DFT results

At the B3LYP-D4/C-PCM level, the second intermediate in the aqueous cleavage of the Ga-O bond of [Ga(OH)3-OSi(OH)3]⁻ (a cluster model of a silicate of Ga) by H2O2 (keeping its O-O bond) (3 further explicit waters, etchant at 1 mol/L, a path on which the metal first binds the new group; at this point: with the bond whole and a new group other than water on the metal) shows a Ga-O distance (bond to the leaving group) of 2.273 Å.
According to B3LYP-D4/C-PCM, the second transition state in the aqueous cleavage of the Ga-O bond of Ga(OH)2(H2O)-OGa(OH)2(H2O) (a cluster model of Ga2O3) by acetic acid (3 further explicit waters, etchant at 1 mol/L, a path on which the metal first binds the new group; at this point: Ga-O breaks) has a Ga-O distance (bond to the leaving group) of 2.916 Å and a magnitude of the imaginary frequency of 80 cm-1.
According to B3LYP-D4/C-PCM, the first transition state for Ga–O bond cleavage in Ga(OH)F(H$_{2}$O)-OGa(OH)$_{2}$(H$_{2}$O) (Ga$_{2}$O$_{3}$ cluster model) by HF in water (3 further explicit waters, etchant at 1 mol/L, a path on which the metal first binds the new group; at this point: Ga-F forms and 2 H transfers) has a Ga-O distance (bond to the leaving group) of 1.913 Å, a magnitude of the imaginary frequency of 111 cm-1, a Ga-F distance (forming bond) of 2.423 Å and an angle between the forming bond and the bond to the leaving group of 83 degrees.
At the B3LYP-D4/C-PCM level, the first transition state in the aqueous cleavage of the Ga-O bond of Ga(OH)2(H2O)-OZn(OH)(H2O)2 (a cluster model of an oxide of In, Ga, Zn or Sn, such as IGZO or ITO) by HF (3 further explicit waters, etchant at 1 mol/L, a path on which the metal first binds the new group; at this point: Ga-F forms) shows a Ga-O distance (bond to the leaving group) of 1.913 Å, a magnitude of the imaginary frequency of 100 cm-1, a Ga-F distance (forming bond) of 2.509 Å and an angle between the forming bond and the bond to the leaving group of 79 degrees.
At the ωB97X-D3(BJ) level, gaseous Ga(O)H⁺ (doublet, cation of: hydridooxogallium) shows a Ga-O distance of 1.754 Å, a Ga-H distance of 1.512 Å and a H-Ga-O angle of 180 degrees.
At the B3LYP-D4/C-PCM level, the second intermediate in the aqueous cleavage of the Ga-O bond of Ga(OH)2(H2O)-OSn(OH)3 (a cluster model of an oxide of In, Ga, Zn or Sn, such as IGZO or ITO) by oxalic acid (3 further explicit waters, etchant at 1 mol/L, a path on which the metal first binds the new group; at this point: with the bond whole and a new group other than water on the metal) shows a Ga-O distance (bond to the leaving group) of 1.925 Å.
At the ωB97X-D3(BJ) level, gaseous Ga(OAc)2⁺ (singlet, cation of: bis(acetato)gallium) shows a Ga-O distance (center to ligand) of 1.902 Å, a smallest O-Ga-O angle of 69 degrees and a largest O-Ga-O angle of 133 degrees.
At the ωB97X-D3(BJ) level, gaseous Ga(hfac) (name: (hexafluoroacetylacetonato)gallium) shows a Ga-O distance (center to ligand) of 2.085 Å and a O-Ga-O angle of 83 degrees.
At the ωB97X-D3(BJ) level, gaseous Ga(O)Me⁺ (doublet, cation of: methyloxogallium) shows a Ga-O distance of 1.762 Å, a Ga-C distance of 1.904 Å and a C-Ga-O angle of 180 degrees.
At the B3LYP-D4/C-PCM level, the intermediate in the aqueous cleavage of the Ga-O bond of Ga(OH)2(H2O)-OZn(OH)(H2O)2 (a cluster model of an oxide of In, Ga, Zn or Sn, such as IGZO or ITO) by H3PO4 (3 further explicit waters, etchant at 1 mol/L, a path on which the metal first binds the new group; at this point: with the bond whole and a new group other than water on the metal) shows a Ga-O distance (bond to the leaving group) of 1.881 Å.
According to B3LYP-D4/C-PCM, aqueous Ga(OH)2(H2O)-OGa(OH)2(H2O) (before any attack on the bond shown by the dash, its lowest tautomer has a proton moved) has a Ga-O distance (bond to the leaving group) of 1.939 Å.
At the B3LYP-D4/C-PCM level, the first transition state in the aqueous cleavage of the Ga-O bond of Ga(OH)F(H2O)-OGa(OH)2(H2O) (a cluster model of Ga2O3) by F⁻ (3 further explicit waters, etchant at 1 mol/L, a path on which the metal first binds the new group; at this point: Ga-F forms and H transfer) shows a Ga-O distance (bond to the leaving group) of 1.919 Å, a magnitude of the imaginary frequency of 58 cm-1, a Ga-F distance (forming bond) of 2.782 Å and an angle between the forming bond and the bond to the leaving group of 78 degrees.
At the B3LYP-D4/C-PCM level, the second transition state in the aqueous cleavage of the Ga-O bond of [Ga(OH)3-OSi(OH)3]⁻ (a cluster model of a silicate of Ga) by H3PO4 (3 further explicit waters, etchant at 1 mol/L, a path on which the metal first binds the new group; at this point: H transfer) shows a Ga-O distance (bond to the leaving group) of 2.005 Å and a magnitude of the imaginary frequency of 563 cm-1.
At the B3LYP-D4/C-PCM level, the intermediate in the aqueous cleavage of the Ga-O bond of GaF2(H2O)-OGa(OH)2(H2O) (a cluster model of Ga2O3) by HCl (3 further explicit waters, etchant at 1 mol/L, its parts already together, a path on which the metal first binds the new group; at this point: with the bond whole and a new group other than water on the metal) shows a Ga-O distance (bond to the leaving group) of 1.867 Å, a Ga-Cl distance (new bond) of 2.180 Å and an angle between the new bond and the bond to the leaving group of 113 degrees.
At the B3LYP-D4/C-PCM level, the first transition state in the aqueous cleavage of the Ga-O bond of Ga(OH)2(H2O)-OZn(OH)(H2O)2 (a cluster model of an oxide of In, Ga, Zn or Sn, such as IGZO or ITO) by HF with H3O⁺ (3 further explicit waters, etchant at 1 mol/L, its parts already together, a path on which the metal first binds the new group; at this point: Ga-F forms) shows a Ga-O distance (bond to the leaving group) of 1.891 Å, a magnitude of the imaginary frequency of 62 cm-1, a Ga-F distance (forming bond) of 2.965 Å and an angle between the forming bond and the bond to the leaving group of 81 degrees.
According to B3LYP-D4/C-PCM, the first transition state in the aqueous cleavage of the Ga-O bond of Ga(OH)2(H2O)-OSn(OH)3 (a cluster model of an oxide of In, Ga, Zn or Sn, such as IGZO or ITO) by F⁻ (3 further explicit waters, etchant at 1 mol/L, a path on which the metal first binds the new group; at this point: Ga-F forms and H transfer) has a Ga-O distance (bond to the leaving group) of 1.947 Å, a magnitude of the imaginary frequency of 103 cm-1, a Ga-F distance (forming bond) of 2.509 Å and an angle between the forming bond and the bond to the leaving group of 79 degrees.